According to r²SCAN+rVV10, the reaction La-O + NH3 → La-NH2 + H-O of one molecule with one La-O bond in amorphous La2Si2O7 (at one 2.43 Å bond picked as typical, with the attacked La bonded to 8 O, and the leaving O to 1 Si and 2 La at angles of 108° and 157° to the bond, in the product) (remark: a learned potential made the glass; other bonds change too) has a Bader charge of the attacked La of 2.21 e, a Bader charge of the leaving O of -1.52 e, a Bader charge of the molecule's N of -1.44 e and a Bader charge of the transferred H of 0.68 e.
According to r²SCAN+rVV10, the reaction La-O + CH3OH → La-OCH3 + H-O of one molecule with one La-O bond in amorphous LaAlO3 (at one 2.64 Å bond picked as typical, with the attacked La bonded to 7 O, and the leaving O to 2 Al and 1 La at angles of 92° and 113° to the bond, in the product) (remark: a learned potential made the glass; other bonds change too; the attacked bond doesn't fully break) has a Bader charge of the attacked La of 2.12 e, a Bader charge of the leaving O of -1.50 e, a Bader charge of the molecule's O of -1.31 e and a Bader charge of the transferred H of 0.64 e.